At the PET-OMAD-S (machine-learned potential) level, neutral N in an interstitial position (N_i) in CrB-type nickel monoboride (boron-rich, 24 atoms/cell) shows a defect formation energy of 3.8 eV.

According to PET-OMat-S (machine-learned potential), a neutral H interstitial in GeSi3 [P3m1] (48-atom cell, Si-rich) has a defect formation energy of 1.3 eV.

At the AM05 level, a neutral vacant Nb site (Va_Nb) in C1 N1 Nb1 Ti1 [P4/mmm, tetragonal] (32-atom cell, chemical potentials of the pure elements) (remark: doubtful: it includes the strain energy of another functional's geometry) shows a defect formation energy of 5.0 eV.

According to optB88-vdW, a neutral vacant Te site (Va_Te) (next to 3 Sb) in Ge1 Sb2 Se2 Te2 [R3m, rhombohedral] (28-atom cell, chemical potentials of the pure elements) has a defect formation energy of 1.5 eV.

According to PBE, a neutral Ru antisite on the Cu site (Ru_Cu) in Al4 Cu1 Ru1 [I422, tetragonal] (24-atom cell, chemical potentials of the pure elements) (remark: doubtful: it includes the strain energy of another functional's geometry) has a defect formation energy of -0.1 eV.

According to BLYP, a neutral vacant Se site (Va_Se) (site 1 of 3) in ordered WS0.5Se1.5 [P3m1, trigonal] (24-atom cell, chemical potentials of the pure elements) (remark: doubtful: it includes the strain energy of another functional's geometry) has a defect formation energy of 1.6 eV.

According to PET-OMat-S (machine-learned potential), a neutral Pt-on-Mo antisite in MoPt2 [Immm] (27-atom cell, Pt-rich) has a defect formation energy of -0.3 eV.

At the SevenNet-0 (machine-learned potential) level, a neutral vacant Ta site (Va_Ta) in Mo1 S3 Se1 Ta1 [P3m1, trigonal] (24-atom cell, chemical potentials of the pure elements) (remark: doubtful: it includes the strain energy of another functional's geometry) shows a defect formation energy of 2.7 eV.

According to MACE-MPA-0 (machine-learned potential), a neutral Sc antisite on the Ti site (Sc_Ti) in H4 Sc1 Ti1 [R-3m, rhombohedral] (24-atom cell, chemical potentials of the pure elements) has a defect formation energy of -0.5 eV.

According to MACE-MPA-0 (machine-learned potential), a neutral vacant Zn site (Va_Zn) (site 1 of 3) in ordered Mg0.25Zn0.75O [P3m1, trigonal] (32-atom cell, chemical potentials of the pure elements) has a defect formation energy of 4.4 eV.

According to PBE, a neutral Si antisite on the C site (Si_C) (site 3 of 5) in ordered Ge0.2Si0.8C [R3m, rhombohedral] (40-atom cell, chemical potentials of the pure elements) has a defect formation energy of 4.1 eV.

According to PET-OMAD-S (machine-learned potential), a neutral vacant P site (Va_P) (site 2 of 3) in ordered Ta0.4Nb0.6P [P-6m2, hexagonal] (30-atom cell, chemical potentials of the pure elements) has a defect formation energy of 4.3 eV.

According to PBEsol, a neutral Li antisite on the Mg site (Li_Mg) in orthorhombic lithium magnesium nitride (24-atom cell, chemical potentials of the pure elements) has a defect formation energy of 1.8 eV.

At the PBEsol level, a neutral vacant Ga site (Va_Ga) in ordered Ga0.5Al0.5N [P3m1, trigonal] (36-atom cell, chemical potentials of the pure elements) shows a defect formation energy of 7.6 eV.

At the PBE level, a neutral Ge vacancy in Si7Ge [P-43m] (32-atom cell, Ge-rich) shows a defect formation energy of 3.6 eV.

At the r²SCAN level, a neutral vacant Zn site (Va_Zn) (next to 3 Al, 6 Pt and 4 Zn) in Al2 Pt3 Zn3 [Pm, monoclinic] (32-atom cell, chemical potentials of the pure elements) shows a defect formation energy of 0.9 eV.

At the MACE-MPA-0+D3(BJ) (machine-learned potential) level, a neutral vacant C site (Va_C) (site 1 of 6) in C6 Si5 Sn1 [P3m1, trigonal] (48-atom cell, chemical potentials of the pure elements) shows a defect formation energy of 2.4 eV.

At the PBE level, a neutral Ta vacancy in TaC [I4/mmm] (under -1.6% of biaxial strain in the (001) plane, 32-atom cell, C-rich) shows a defect formation energy of 2.5 eV.

According to LDA, a neutral vacant W site (Va_W) in SnWO4 (tin tungstate) [I41md, tetragonal] (24-atom cell, chemical potentials of the pure elements) (remark: doubtful: it includes the strain energy of another functional's geometry) has a defect formation energy of 2.4 eV.

According to PBEsol, a neutral vacant O site (Va_O) (site 4 of 4) in Mg2GeO4 (magnesium orthogermanate) [Imma, orthorhombic] (28-atom cell, chemical potentials of the pure elements) has a defect formation energy of 4.4 eV.

At the PBE+D3(BJ) level, a neutral As vacancy (next to 3 Al and 1 In) in InGaAlAs3 [P3m1] (24-atom cell, from the pure elements) (remark: doubtful: it includes the strain energy of another functional's geometry) shows a defect formation energy of 3.2 eV.

According to PBE+D3(BJ), a neutral vacant S site (Va_S) (site 2 of 3) in Hf1 S3 Se1 Zr1 [P3m1, trigonal] (24-atom cell, chemical potentials of the pure elements) has a defect formation energy of 4.3 eV.

According to PET-MAD-S 1.6 (machine-learned potential), a neutral Ta antisite on the Ag site (Ta_Ag) in Ag1 Ta3 [Pm-3n, cubic] (silver-rich, 32 atoms/cell) has a defect formation energy of -1.5 eV.

At the PBEsol level, a neutral vacant N site (Va_N) (site 6 of 6) in Al5 Ga1 N6 [Cm, monoclinic] (36-atom cell, chemical potentials of the pure elements) (remark: doubtful: it includes the strain energy of another functional's geometry) shows a defect formation energy of 6.0 eV.